| formula | space group | case | theory | result |
|---|---|---|---|---|
| AgLaTeS | R-3m | (10-17) surface, terminated by Ag over La | r2SCAN+rVV10 | surface energy 0.6 J/m2 |
| SnIn2O5 | Cmcm | Sn interstitial | r2SCAN with HSE06 band edges | transition level above valence band (+2/+1) 2.80 eV; transition level below conduction band (+2/+1) 0.12 eV; transition level above valence band (+1/0) 2.89 eV; transition level below conduction band (+1/0) 0.03 eV |
| LiNbO3-type zinc tin trioxide | R3c | neutral vacant Sn site, Sn-rich conditions | DFT-r2SCAN | change of net moment 0.0 μB |
| Pt2SrS4 | P21/m | (0 1 0) surface, terminated by half a plane of PtS2 over SrPtS2 | DFT-r2SCAN | outer atoms move out from slab middle (Pt) -0.28 Å |